We ran r2SCAN-L on Ni5In [Cmmm] and found that its total magnetic moment per atom is 0.30 μ_B/atom. When MoVSe4 [P-6m2, hexagonal] (in the unit cell of MoVS4) is calculated with HSE06, the total magnetic moment per atom is 0.17 μ_B/atom. We ran PBEsol on ScMnFe4 [F-43m, cubic] and found that its total magnetic moment per atom is 1.58 μ_B/atom. When CaCo3ZnAl [P2/m] is calculated with r2SCAN+rVV10, the total magnetic moment per atom is 0.66 μ_B/atom. When CeAgGe [P63mc] is calculated with PBEsol, the total magnetic moment per atom is 0.33 μ_B/atom. When Co2AgAl [P3m1, trigonal] (uniaxial [1-100] strain of -1%) is calculated with AM05, the total magnetic moment per atom is 0.80 μ_B/atom. When full-Heusler Co2FeAl (ε_biax = -3% in the (001) plane, all other strains zero) is calculated with r2SCAN, the total magnetic moment per atom is 1.25 μ_B/atom. When unstrained Co2FeAl (Fm-3m) is measured, the saturation moment per atom is 1.24 μB (bulk). We ran optB88-vdW on NiCuIn [F-43m] (on the lattice of NiAuIn) and found that its total magnetic moment per atom is 0.00 μ_B/atom. We ran optB86b-vdW on Co8N [Fm-3m, cubic] (in the unit cell of Mn8N) and found that its total magnetic moment per atom is 1.48 μ_B/atom. We ran HSE06 on NbMoSeTe3 [P3m1, trigonal] (+1.5% equibiaxial strain in (0001)) and found that its total magnetic moment per atom is 0.15 μ_B/atom. When L12 MnNi3 (uniaxial [001] strain of -1%) is calculated with TM, the total magnetic moment per atom is 1.28 μ_B/atom. As measured, unstrained MnNi3 (Cu3Au type, Pm-3m) has a saturation moment per atom of 1.1 μB (0 K, ordered state). When HfCrSi2C4 [P3m1, trigonal] (in the unit cell of HfMoSi2C4) is calculated with HISS, the total magnetic moment per atom is 0.25 μ_B/atom.